Simulation summary

heavily germanium-doped AlN (P63mc, 2.78% of the aluminum replaced, 1.3×10²¹ dopant atoms/cm³), neutral dopants in a periodic supercell, undoped r2SCAN lattice parameters by r2SCAN (remark: not checked against measurements) → mean linear eigenstrain of the cell 0.275 %, strain along the c axis if the cell were allowed to relax 0.569 %, stress-free strain perpendicular to c 0.128 %, doping-induced linear strain coefficient β (ε = βN) 2.06 Å³, computed Eg(strained) − Eg(unstrained) for the dopant-induced lattice strain alone -0.052 eV
anatase-phase TiO₂ (space group I41/amd) with 1.56% of the Ti atoms replaced by Sb (4.6×10²⁰ cm⁻³), neutral dopants in a periodic supercell, undoped r2SCAN lattice parameters by r2SCAN (remark: not checked against measurements) → mean linear eigenstrain of the cell 0.080 %, strain along the c axis if the cell were allowed to relax -0.032 %, stress-free strain perpendicular to c 0.137 %, doping-induced linear strain coefficient β (ε = βN) 1.76 Å³, computed Eg(strained) − Eg(unstrained) for the dopant-induced lattice strain alone -0.010 eV
wurtzite CdS (P63mc) with I on 2.78% of the S sites (5.5×10²⁰ cm⁻³), periodic array of neutral dopants, at the undoped r2SCAN+rVV10 lattice by r2SCAN (remark: not checked against measurements) → mean linear eigenstrain of the cell 0.512 %, strain along the c axis if the cell were allowed to relax 0.664 %, stress-free strain perpendicular to c 0.437 %, doping-induced linear strain coefficient β (ε = βN) 9.24 Å³, computed Eg(strained) − Eg(unstrained) for the dopant-induced lattice strain alone -0.042 eV
anatase TiO2 (I41/amd) with Hf on 3.12% of the Ti sites (9.1×10²⁰ cm⁻³), periodic array of neutral dopants, at the undoped r2SCAN lattice by r2SCAN (remark: not checked against measurements) → mean linear eigenstrain of the cell 0.219 %, strain along the c axis if the cell were allowed to relax 0.360 %, stress-free strain perpendicular to c 0.149 %, doping-induced linear strain coefficient β (ε = βN) 2.40 Å³, computed Eg(strained) − Eg(unstrained) for the dopant-induced lattice strain alone 0.000 eV
bulk InP (F-43m) in which 3.12% of the indium sites are occupied by hafnium (impurity density 6.1×10²⁰ cm⁻³), periodically repeated neutral impurities, r2SCAN+rVV10 lattice of the pure host by r2SCAN (remark: not checked against measurements) → mean linear eigenstrain of the cell 0.038 %, doping-induced linear strain coefficient β (ε = βN) 0.62 Å³, computed Eg(strained) − Eg(unstrained) for the dopant-induced lattice strain alone -0.007 eV
heavily sulfur-doped AlN (P63mc, 6.25% of the nitrogen replaced, 3.0×10²¹ dopant atoms/cm³), neutral dopants in a periodic supercell, undoped r2SCAN lattice parameters by r2SCAN (remark: not checked against measurements) → mean linear eigenstrain of the cell 1.458 %, strain along the c axis if the cell were allowed to relax 1.939 %, stress-free strain perpendicular to c 1.218 %, doping-induced linear strain coefficient β (ε = βN) 4.86 Å³, computed Eg(strained) − Eg(unstrained) for the dopant-induced lattice strain alone -0.362 eV
4H-SiC (P63mc) with Be on 6.25% of the Si sites (3.0×10²¹ cm⁻³), periodic array of neutral dopants, site beside 4 C (hexagonal), at the undoped r2SCAN lattice, site symmetry 3m by r2SCAN (remark: not checked against measurements; another form is close in energy, and other methods may prefer it) → mean linear eigenstrain of the cell -0.083 %, strain along the c axis if the cell were allowed to relax 0.219 %, stress-free strain perpendicular to c -0.234 %, doping-induced linear strain coefficient β (ε = βN) -0.28 Å³, computed Eg(strained) − Eg(unstrained) for the dopant-induced lattice strain alone -0.023 eV
c-BN:Se (F-43m) with Se_N on 6.25% of N sites, 5.3×10²¹ cm⁻³, neutral dopants in a periodic supercell, undoped r2SCAN lattice parameters by r2SCAN (remark: not checked against measurements) → mean linear eigenstrain of the cell 2.467 %, doping-induced linear strain coefficient β (ε = βN) 4.64 Å³, computed Eg(strained) − Eg(unstrained) for the dopant-induced lattice strain alone -0.097 eV
bulk AlAs (F-43m) in which 1.56% of the aluminum sites are occupied by zinc (impurity density 3.4×10²⁰ cm⁻³), neutral dopants in a periodic supercell, undoped r2SCAN lattice parameters by r2SCAN (remark: not checked against measurements) → mean linear eigenstrain of the cell -0.004 %, doping-induced linear strain coefficient β (ε = βN) -0.12 Å³, computed Eg(strained) − Eg(unstrained) for the dopant-induced lattice strain alone 0.000 eV